{"formula": "Mg2SiGeO6", "sg": "Cm", "xc": "RPBE", "hole effective mass (harmonic mean over directions) [mₑ]": 3.342, "ΔE_mix vs. C2/m MgGeO3 and C2/m MgSiO3 [meV/atom]": 15.00}
{"formula": "MgGeTi2O6", "sg": "R3", "xc": "DFT (LDA)", "hole effective mass (harmonic mean over directions) [mₑ]": 5.541, "VRH shear modulus G [GPa]": 53.05, "polycrystalline Young's modulus (Hill) [GPa]": 143.8, "maximum phonon frequency at Γ (simulation cell) [cm⁻¹]": 704.3}
{"formula": "BaAgCuO2", "sg": "C2/c", "xc": "DFT (PBE)", "hole effective mass (harmonic mean over directions) [mₑ]": 0.906, "VRH shear modulus G [GPa]": 18.74, "polycrystalline Young's modulus (Hill) [GPa]": 50.88, "polycrystalline Poisson's ratio ν (Hill average)": 0.357, "longitudinal sound velocity v_l (polycrystalline) [km s⁻¹]": 3.676, "isotropic aggregate V_S [km s⁻¹]": 1.731}
{"formula": "SrY2B2O7", "sg": "R32", "xc": "DFT (PBE)", "hole effective mass (harmonic mean over directions) [mₑ]": 3.738}